First-principles data

Q: What does r2SCAN give for a Co<sub>3</sub>Ni<sub>4</sub>(001) slab [I4/mmm, no. 139] (terminated by Ni over Co and Ni)?
A: The electron work function is 4.58 eV.

Q: What does r2SCAN+rVV10 give for a La<sub>8</sub>GeSe<sub>3</sub>S<sub>4</sub>(01-12) slab [R-3m, no. 166] (terminated by La<sub>4</sub>Se<sub>2</sub>S<sub>2</sub> over La<sub>4</sub>GeSeS<sub>2</sub>)?
A: The electron work function is 2.18 eV.

Q: What does r2SCAN give for a Fe<sub>4</sub>Ga(101) slab [I4/m, no. 87] (terminated by Fe over Ga)?
A: The electron work function is 3.98 eV.

Task: estimate the r2SCAN result for a Ca<sub>10</sub>Si<sub>6</sub>F(101) slab [I-42m, no. 121] (terminated by half a layer of SiF over Ca).
Answer: electron work function 3.18 eV

Task: estimate the r2SCAN result for a cubic perovskite SrNbO<sub>3</sub>(100) slab [Pm-3m, no. 221] (terminated by half a layer of SrO over NbO<sub>2</sub>).
Answer: electron work function 2.50 eV

Task: estimate the r2SCAN result for a Ti<sub>2</sub>ZnN MAX phase(10-11) slab (terminated by N over Zn).
Answer: electron work function 4.08 eV

Task: estimate the r2SCAN result for a SrPd<sub>2</sub>Ge<sub>2</sub>(001) slab [I4/mmm, no. 139] (terminated by half a layer of Sr over Ge).
Answer: electron work function 1.75 eV

Task: estimate the r2SCAN result for the (110) surface of TmTl [Pm-3m] (ending in TmTl over TmTl).
Answer: electron work function 3.81 eV